Simulation summary

PBEsol gives LaMnSb2 (P4/nmm) an average volume per atom of 24.7 Å^3/atom. r2SCAN predicts that IrCuO4 (Cmmm) has an average volume per atom of 10.2 Å^3/atom.